Computed values

Crystal  Space group  System  Functional  Remark  Result
Sn5Mg2  P4/mbm, No. 127  -  PET-MAD-S 1.6 (machine-learned potential)  -  average volume per atom 25.1 A^3/atom
AlZnAgSc  F-43m, No. 216  -  rVV10  -  calculated band-gap energy 0.00 eV
SrSc2O4  Cmcm  Bi substituting for Sc, 1 in 12  AM05  doubtful: it includes the strain energy of another functional's geometry  substitutional energy 6.40 eV
(010) AgFeY3 surface  P21/m, No. 11  7.6 Å film  DFT-HSE06  -  density of states within about 0.2 eV of the Fermi energy 0.755 states/eV per atom